LaY2Fe3Si6 (C2/m, monoclinic) | r2SCAN | formation energy: -0.52 eV per atom
HfTi2InB (P4/mmm, tetragonal) | TM | formation energy: -0.43 eV per atom
CsIrO2 (P-3m1, trigonal) | SevenNet-l3i5 (machine-learned potential) | formation energy: -0.61 eV per atom
TaTiFe4 (F-43m, cubic) | HSE06 (remark: doubtful: it includes the strain energy of another functional's geometry) | formation energy: -0.04 eV per atom
CaZrGe2O7 (C2) | r2SCAN+D3(BJ)-ATM (remark: doubtful: it includes the strain energy of another functional's geometry) | formation energy: -2.71 eV per atom
Mg4LiAg2 (R-3m, rhombohedral) | r2SCAN | formation energy: -0.13 eV per atom
CaS3 (Aea2) | r2SCAN | formation energy: -1.15 eV per atom
ZrRhPdCu (Pmmm, orthorhombic) | HSE06 (remark: doubtful: it includes the strain energy of another functional's geometry) | formation energy: -0.78 eV per atom
Lu3O4Br (P4/mmm, tetragonal) | PBEsol | formation energy: -3.20 eV per atom
HfNbSn2S4Se4 (P-1) | r2SCAN (remark: doubtful: it includes the strain energy of another functional's geometry) | formation energy: -0.85 eV per atom
ZrV2N (P4/nmm, tetragonal) | PBEsol | formation energy: -0.95 eV per atom
ordered MnIn0.5Ga0.5 (P4/mmm, tetragonal) | HSE06 (remark: doubtful) | formation energy: -0.05 eV per atom
Li2ScTlS2Se2 (P1, triclinic) | r2SCAN | formation energy: -1.25 eV per atom
ordered ScP0.25Sb0.75 (Cmmm, orthorhombic) | HSE06 | formation energy: -1.23 eV per atom
FeRhPt4 (Amm2, orthorhombic) | vdW-DF-C09 (remark: doubtful: it includes the strain energy of another functional's geometry) | formation energy: -0.07 eV per atom
InAuNiSn (P3m1) | LDA | formation energy: -0.26 eV per atom